- rhombohedral NiSc₇Br₁₂ [#148], (314̄2) surface, Sc termination above NiSc₅Br₁₂: r2SCAN+rVV10 outer atoms move out from slab middle (Sc) -0.36 Å
- trigonal As₂Se₃ [#164], (101̄1) surface, As termination above 3 Se: r2SCAN+rVV10 outer atoms move out from slab middle (As) -0.18 Å
- trigonal LaTiSbO₆ [#149], (21̄1̄2) surface, O termination above 2 O: r2SCAN outer atoms move out from slab middle (O) -0.12 Å
- orthorhombic C₃H₉F₆N₃O₂V₂ [#17], (110) surface, HF termination above HF and H₂F: r2SCAN+U+rVV10 outer atoms move out from slab middle (H) 0.25 Å, outer atoms move out from slab middle (F) -0.20 Å
- orthorhombic ZrS₃ [#63], (130) surface, S termination above S (out of ZrS), Zr (out of ZrS), S and S: r2SCAN+rVV10 outer atoms move out from slab middle (S) -0.10 Å
- cubic CaAu₃Ga [#205], (111) surface, 3 Au termination above 3 Ca: r2SCAN outer atoms move out from slab middle (Au) -0.38 Å
- orthorhombic Ba₄FeTaO₈ [#65], (111) surface, O termination above 2 Ba: r2SCAN+U outer atoms move out from slab middle (O) -0.04 Å
- rhombohedral TaSe [#166], (0001) surface, Se termination above Ta: r2SCAN+rVV10 outer atoms move out from slab middle (Se) 0.02 Å
- wurtzite-stannite Cu₂HgGeS₄, (010) surface, 2 S termination above 2 Cu: r2SCAN outer atoms move out from slab middle (S) 0.03 Å
- monoclinic NbVO₄ [#12], (010) surface, a half-occupied layer of NbVO₄ termination above NbVO₄: r2SCAN+U outer atoms move out from slab middle (V) 0.02 Å, outer atoms move out from slab middle (Nb) -0.08 Å
- Be2SeS [I-42d], (110) surface, ending in Be2SeS over Be2SeS: r2SCAN outer atoms move out from slab middle (Be) -0.40 Å, outer atoms move out from slab middle (Se) 0.16 Å, outer atoms move out from slab middle (S) 0.05 Å
- monoclinic ZnPdGaO₄ [#12], (110) surface, a half-occupied layer of Pd termination above Zn: r2SCAN outer atoms move out from slab middle (Pd) 0.28 Å
- SrGe2F6 [C2/m], (001) surface, ending in Ge over F: r2SCAN+rVV10 outer atoms move out from slab middle (Ge) 0.22 Å
- CaAuP [P63/mmc], (10-10) surface, ending in AuP over 2 Ca: r2SCAN outer atoms move out from slab middle (Au) -0.67 Å, outer atoms move out from slab middle (P) -0.04 Å
- MnHP2O7 [P21/c], (001) surface, ending in Mn over HO4: r2SCAN+U outer atoms move out from slab middle (Mn) -1.24 Å
- triclinic W₂O₂(PO₄)(P₂O₇) [#2], (001) surface, O termination above O and WO₂: r2SCAN+U outer atoms move out from slab middle (O) -0.17 Å
- hexagonal YMn₆Ge₆ [#191], (0001) surface, a half-occupied layer of Ge termination above Ge: r2SCAN outer atoms move out from slab middle (Ge) 0.06 Å
- CsSnSe3 [P-1], (100) surface, ending in Se over CsSnSe: r2SCAN+rVV10 outer atoms move out from slab middle (Se) -0.03 Å
- 1T-NiTe₂, (011̄1) surface, Te termination above Ni: r2SCAN+rVV10 outer atoms move out from slab middle (Te) -0.10 Å
- tetragonal Mg₂Rh [#139], (001) surface, Mg termination above Rh: r2SCAN outer atoms move out from slab middle (Mg) 0.01 Å
- orthorhombic BaBiO₂Cl [#63], (101) surface, O termination above BaBiCl: r2SCAN outer atoms move out from slab middle (O) 0.11 Å
- tetragonal Hf₂NbIn [#123], (100) surface, a half-occupied layer of Hf termination above NbIn: r2SCAN outer atoms move out from slab middle (Hf) -0.31 Å
- trigonal Ti₆ON₂ [#162], (101̄0) surface, a half-occupied layer of Ti₂O termination above Ti₂N: r2SCAN outer atoms move out from slab middle (Ti) -0.15 Å, outer atoms move out from slab middle (O) -0.06 Å
- tetragonal CaZn₂Si₂ [#139], (103) surface, Zn termination above Si: r2SCAN outer atoms move out from slab middle (Zn) -0.28 Å
- monoclinic Ba₂GeAs₂ [#14], (010) surface, Ba termination above Ba and 2 As: r2SCAN+rVV10 outer atoms move out from slab middle (Ba) -0.12 Å
- monoclinic Ta₂MoO₆ [#12], (100) surface, Mo termination above O: r2SCAN outer atoms move out from slab middle (Mo) -0.10 Å
- orthorhombic SiSe₂, (010) surface, Se termination above Si: r2SCAN+rVV10 outer atoms move out from slab middle (Se) 0.07 Å
- monoclinic Ti₆C₅ [#12], (101̄) surface, Ti termination above Ti₄C₅: r2SCAN outer atoms move out from slab middle (Ti) -0.10 Å
- monoclinic SnMoO₂ [#12], (111̄) surface, O termination above SnMo: r2SCAN+rVV10 outer atoms move out from slab middle (O) -0.47 Å
- monoclinic ZnWO₄ [#13], (011) surface, O termination above Zn: r2SCAN outer atoms move out from slab middle (O) -0.05 Å
- Hg2BeTe3 [Cmc21], (100) surface, ending in Hg over Te: r2SCAN+rVV10 outer atoms move out from slab middle (Hg) -0.55 Å
- orthorhombic Sc₂TeSe₂ [#71], (001) surface, a half-occupied layer of Te termination above Sc: r2SCAN+rVV10 outer atoms move out from slab middle (Te) -0.10 Å